DFT results

HSE06 on r²SCAN+rVV10 geometries predicts that monoclinic (P21/c) ZrO2 with Gd on 6.25% of the cation sites, Sc on 6.25% of the cation sites and compensating vacancies on 3.12% of the O sites (stress-free, one quasi-random Zr28Gd2Sc2O62 cell) (remark: not checked against measurements; a more distorted form of the stress-free polar phase is lower) has a relative energy (polar Pca2_1 phase = 0) of -51.4 meV per formula unit. DFT-r2SCAN gives antipolar orthorhombic Pbca HfO2 with a calcium cation fraction of 6.25% and a compensating oxygen-vacancy concentration of 3.12% of O sites (fully relaxed Hf30Ca2O62 supercell, one special quasi-random structure) (remark: not checked against measurements) a relative energy (polar Pca2_1 phase = 0) of -17.2 meV per formula unit. DFT-PBEsol predicts that Gd/Sc co-doped HfO2 (6.25/6.25 cat.%, antipolar o-phase, Pbca) with 3.12% of its O sites vacant for charge balance (fully relaxed Hf28Gd2Sc2O62 supercell, one special quasi-random structure) (remark: not checked against measurements) has a relative energy (polar Pca2_1 phase = 0) of -5.5 meV per formula unit. DFT-r2SCAN gives antipolar orthorhombic (Pbca) Hf0.5Zr0.5O2 with Ga on 3.12% of the cation sites, Sc on 3.12% of the cation sites and compensating vacancies on 1.56% of the O sites (stress-free, one quasi-random Hf15Zr15GaScO63 cell) (remark: not checked against measurements) a relative energy (polar Pca2_1 phase = 0) of -9.6 meV per formula unit. HSE06 on r²SCAN+rVV10 geometries gives non-polar orthorhombic (Pbcn) HfO2 with Zr on 75% of the cation sites, with the dopants filling adjacent cation planes in turn, normal to the polar phase's c axis (Zr24Hf8O64 periodic cell, no epitaxial constraint, relaxed lattice) (remark: not checked against measurements) a relative energy (polar Pca2_1 phase = 0) of 31.6 meV per formula unit. DFT (LDA) predicts that Y-doped, O-deficient tetragonal HfO2 (P42/nmc) with Y on 12.5% of cation sites and compensating vacancies on 3.12% of O sites (fully relaxed Hf28Y4O62 supercell, one special quasi-random structure) (remark: the same calculation in r2SCAN+rVV10 missed its lab check; the tetragonal cell is distorted, and is tetragonal only on average) has a relative energy (polar Pca2_1 phase = 0) of -21.7 meV per formula unit. r²SCAN+rVV10 predicts that Ca-substituted m-phase ZrO2 (P21/c) with a Ca cation fraction of 3.12% and a compensating O-vacancy fraction of 1.56% (fully relaxed Zr31CaO63 supercell, one special quasi-random structure) (remark: not checked against measurements) has a relative energy (polar Pca2_1 phase = 0) of -28.9 meV per formula unit. DFT (LDA) predicts that antipolar orthorhombic Pbca HfO2 with a gallium cation fraction of 18.8% and a compensating oxygen-vacancy concentration of 4.69% of O sites (fully relaxed Hf26Ga6O61 supercell, one special quasi-random structure) (remark: not checked against measurements) has a relative energy (polar Pca2_1 phase = 0) of -12.3 meV per formula unit. HSE06 on r²SCAN+rVV10 geometries gives P21/c Hf0.5Zr0.5O2 with 6.25% of the cations replaced by Ca and 6.25% by W (fully relaxed Hf14Zr14Ca2W2O64 supercell, one special quasi-random structure) (remark: not checked against measurements) a relative energy (polar Pca2_1 phase = 0) of -52.4 meV per formula unit. DFT-PBEsol predicts that Ta:HfO2, tetragonal P42/nmc, 12.5% cation-site substitution with 3.12% cation-site vacancies as charge compensation (fully relaxed Hf27Ta4O64 supercell, one special quasi-random structure) (remark: the same calculation in r2SCAN+rVV10 missed its lab check; the tetragonal cell is distorted, and is tetragonal only on average) has a relative energy (polar Pca2_1 phase = 0) of 43.4 meV per formula unit. HSE06 on r²SCAN+rVV10 geometries predicts that Mn-doped, O-deficient tetragonal HfO2 (P42/nmc) with Mn on 3.12% of cation sites and compensating vacancies on 1.56% of O sites (fully relaxed Hf31MnO63 supercell, one special quasi-random structure) (remark: the same calculation in r2SCAN+rVV10 missed its lab check) has a relative energy (polar Pca2_1 phase = 0) of 57.7 meV per formula unit. DFT-PBEsol gives P42/nmc tetragonal HfO2 containing 6.25% yttrium and 6.25% tantalum on the metal sites (fully relaxed Hf28Y2Ta2O64 supercell, one special quasi-random structure) (remark: the same calculation in r2SCAN+rVV10 missed its lab check; the tetragonal cell is distorted, and is tetragonal only on average) a relative energy (polar Pca2_1 phase = 0) of 53.5 meV per formula unit.